trigonal Al1 Ga5 In2 N8 (space group P3m1, #156) / PBE+D3(BJ) / calculated lowest direct bandgap: 0.542 eV